{"compound": "LaRu2Cd2B", "space_group": "P4/mmm", "system": "Ir substituting for Ru, 1 in 8", "method": "DFT (PBEsol)", "substitutional energy [eV]": -0.7}
{"compound": "Zn4Li4AsP3", "space_group": "P-43m", "system": "aluminum substitutional on zinc, substituted fraction x = 1/8", "method": "BLYP+D3(BJ)", "remark": "doubtful: it includes the strain energy of another functional's geometry", "substitutional energy [eV]": 0.7}
{"compound": "AlInPAs", "space_group": "Pmm2", "system": "silicon substitutional on phosphorus, substituted fraction x = 1/8", "method": "DFT (PBEsol)", "remark": "doubtful", "substitutional energy [eV]": 1.9}
{"compound": "SnMg2SiO6", "space_group": "R3", "system": "gallium substitutional on silicon, substituted fraction x = 1/4", "method": "DFT (PBEsol)", "substitutional energy [eV]": 4.8}
{"compound": "Ga3InCu4O8", "space_group": "P2/m", "system": "tin substitutional on gallium (site 1 of 3), substituted fraction x = 1/6", "method": "PET-OMAD-S+D3(BJ) (machine-learned potential)", "substitutional energy [eV]": 1.5}
{"compound": "AgLiF2", "space_group": "I-42d", "system": "cadmium substitutional on lithium, substituted fraction x = 1/8", "method": "MACE-MPA-0 (machine-learned potential)", "substitutional energy [eV]": 2.4}
{"compound": "MoTaS2Te2", "space_group": "P-6m2", "system": "antimony substitutional on molybdenum, substituted fraction x = 1/4", "method": "PET-MAD-S 1.6 (machine-learned potential)", "remark": "doubtful: it includes the strain energy of another functional's geometry", "substitutional energy [eV]": 3.8}
{"compound": "SnGe2N4", "space_group": "Imma", "system": "silicon substitutional on nitrogen (next to 3 Ge and 1 Sn), substituted fraction x = 1/16", "method": "PBE+D3", "substitutional energy [eV]": 1.5}
{"compound": "SnPb2Se2Te", "space_group": "C2/m", "system": "gallium substitutional on tin, substituted fraction x = 1/5", "method": "DFT (PBE)", "substitutional energy [eV]": 0.3}
{"compound": "Ti3HfSi3Ge", "space_group": "Pm", "system": "molybdenum substitutional on titanium (site 3 of 3), substituted fraction x = 1/12", "method": "DFT (PBE)", "substitutional energy [eV]": 1.3}
{"compound": "A15 Nb3Sb", "system": "germanium substitutional on antimony, substituted fraction x = 1/8", "method": "PET-MAD-S 1.6 (machine-learned potential)", "substitutional energy [eV]": 0.1}
{"compound": "InSc2N3", "space_group": "Immm", "system": "carbon substitutional on nitrogen (site 1 of 2), substituted fraction x = 1/15", "method": "DFT (PBE)", "substitutional energy [eV]": 3.5}
{"compound": "NaHF2 (sodium acid fluoride)", "space_group": "I4/mcm", "system": "calcium substitutional on sodium, substituted fraction x = 1/8", "method": "PET-MAD-S 1.6 (machine-learned potential)", "substitutional energy [eV]": -0.9}
{"compound": "NbSiC2", "space_group": "P6_3mc", "system": "aluminum substitutional on silicon, substituted fraction x = 1/8", "method": "DFT (PBEsol)", "substitutional energy [eV]": 0.0}
{"compound": "Au4Ti", "space_group": "C2/m", "system": "silver substitutional on gold, substituted fraction x = 1/24", "method": "DFT (r2SCAN)", "remark": "doubtful: it includes the strain energy of another functional's geometry", "substitutional energy [eV]": 0.2}
{"compound": "InGa2AlO6", "space_group": "R3", "system": "Ge substituting for Al, 1 in 4", "method": "PBEsol+D3(BJ)", "remark": "doubtful: it includes the strain energy of another functional's geometry", "substitutional energy [eV]": 4.6}
{"compound": "InGaPAs", "space_group": "I212121", "system": "Si substituting for As, 1 in 8", "method": "PET-OMat-S (machine-learned potential)", "substitutional energy [eV]": 1.2}
{"compound": "Hf2S2SeTe", "space_group": "P3m1", "system": "zirconium substitutional on hafnium (6-fold site), substituted fraction x = 1/8", "method": "r²SCAN+D3(BJ)", "substitutional energy [eV]": -0.1}
{"compound": "Hg5In2Te8", "space_group": "I-4m2", "system": "Ag substituting for Hg (site 1 of 2), 1 in 10", "method": "DFT (PBE)", "remark": "doubtful: it includes the strain energy of another functional's geometry", "substitutional energy [eV]": 1.0}
{"compound": "GaSb (gallium(III) antimonide)", "system": "tin substitutional on gallium, substituted fraction x = 1/16", "method": "PBE+D3(BJ)", "remark": "doubtful: it includes the strain energy of another functional's geometry", "substitutional energy [eV]": 0.9}
{"compound": "SnGeBi4Te8", "space_group": "P-1", "system": "phosphorus substitutional on tellurium (site 2 of 4), substituted fraction x = 1/16", "method": "SevenNet-0 (machine-learned potential)", "remark": "doubtful: it includes the strain energy of another functional's geometry", "substitutional energy [eV]": 1.2}
{"compound": "LiF", "space_group": "Fm-3m", "system": "Cd substituting for Li, 1 in 16", "method": "revPBE+D3(BJ)", "remark": "doubtful: it includes the strain energy of another functional's geometry", "substitutional energy [eV]": 6.5}
{"compound": "AuLi3", "space_group": "Fm-3m", "system": "gallium substitutional on lithium (next to 8 Li), substituted fraction x = 1/24", "method": "DFT (LDA)", "remark": "doubtful: it includes the strain energy of another functional's geometry", "substitutional energy [eV]": -0.4}
{"compound": "D022 niobium trialuminide", "system": "zirconium substitutional on niobium, substituted fraction x = 1/9", "method": "SevenNet-l3i5 (machine-learned potential)", "substitutional energy [eV]": -0.2}
{"compound": "MgGeP2", "space_group": "I-42d", "system": "Bi substituting for Ge, 1 in 8", "method": "BLYP", "remark": "doubtful: it includes the strain energy of another functional's geometry", "substitutional energy [eV]": 1.4}
{"compound": "Ti3TaSi4", "space_group": "Pmmm", "system": "tungsten substitutional on titanium (site 2 of 3), substituted fraction x = 1/12", "method": "DFT (r2SCAN)", "substitutional energy [eV]": 1.1}
{"compound": "Zn5MgO6", "space_group": "P3m1", "system": "gallium substitutional on zinc (site 2 of 5), substituted fraction x = 1/15", "method": "DFT (r2SCAN)", "substitutional energy [eV]": 0.1}
{"compound": "A15 IrTi3", "system": "cobalt substitutional on iridium, substituted fraction x = 1/8", "method": "DFT (PBEsol)", "substitutional energy [eV]": 1.8}
{"compound": "W4Se5Te3", "space_group": "Pm", "system": "tantalum substitutional on tungsten (site 2 of 4), substituted fraction x = 1/8", "method": "DFT (PBE)", "remark": "doubtful: it includes the strain energy of another functional's geometry", "substitutional energy [eV]": -0.8}
{"compound": "BCT-zinc monoxide", "system": "phosphorus substitutional on oxygen, substituted fraction x = 1/16", "method": "PBEsol+D3(BJ)", "remark": "doubtful: it includes the strain energy of another functional's geometry", "substitutional energy [eV]": 4.9}
{"compound": "rhombohedral perovskite AlBiO3", "system": "germanium substitutional on bismuth, substituted fraction x = 1/8", "method": "DFT (PBEsol)", "substitutional energy [eV]": 1.3}
{"compound": "Ge6Si", "space_group": "C2/m", "system": "antimony substitutional on germanium (site 3 of 6), substituted fraction x = 1/36", "method": "DFT (PBEsol)", "remark": "doubtful: it includes the strain energy of another functional's geometry", "substitutional energy [eV]": 0.8}